Simulation summary

* orthorhombic CuNiF$_{4}$ in Cmmm: r2SCAN+U saturation magnetization 0.17 T
* K5EuMo4O16 in P2/m: r2SCAN saturation magnetization 0.16 T
* monoclinic Fe$_{4}$Rh$_{3}$Pt$_{2}$ in C2/m: r2SCAN saturation magnetization 1.55 T, spin polarisation at the Fermi level -54 %
* orthorhombic YbCdTiSbO$_{7}$ in Imma: r2SCAN saturation magnetization 0.088 T
* rhombohedral Zr$_{3}$Fe$_{8}$Cu in R3m: r2SCAN saturation magnetization 1.05 T, spin polarisation at the Fermi level -29 %
* rhombohedral EuNi$_{6}$S$_{8}$ in R$\bar{3}$: r2SCAN saturation magnetization 0.23 T, spin polarisation at the Fermi level 88 %
* monoclinic Ag$_{4}$Zn$_{6}$F$_{19}$ in C2: r2SCAN saturation magnetization 0.090 T, spin polarisation at the Fermi level -100 %
* monoclinic Ba$_{3}$Sr$_{2}$Ir in C2/c: r2SCAN+rVV10 saturation magnetization 0.009 T, spin polarisation at the Fermi level -10 %
* tetragonal BaMnAm$_{2}$S$_{5}$ in I4/mcm: r2SCAN saturation magnetization 0.94 T, spin polarisation at the Fermi level 100 %
* monoclinic Rb$_{2}$CrPu$_{3}$O$_{12}$ in C2/m: r2SCAN saturation magnetization 0.31 T
* tetragonal Ti$_{4}$Ni$_{15}$Pd in P4/mmm: r2SCAN saturation magnetization 0.097 T, spin polarisation at the Fermi level -66 %
* rhombohedral Sr$_{4}$AgF$_{10}$ in R$\bar{3}$m: r2SCAN saturation magnetization 0.050 T
* tetragonal V$_{4}$MnFe$_{3}$ in P4/mmm: r2SCAN saturation magnetization 0.30 T, spin polarisation at the Fermi level 45 %
* monoclinic Hg$_{3}$PaS$_{2}$Cl$_{6}$ in C2/m: r2SCAN+rVV10 saturation magnetization 0.032 T, spin polarisation at the Fermi level 79 %
* monoclinic Fe$_{3}$CoGa in Cm: r2SCAN saturation magnetization 1.86 T, spin polarisation at the Fermi level -26 %
* tetragonal CaVF$_{4}$ in I4$_{1}$md: r2SCAN+U saturation magnetization 0.41 T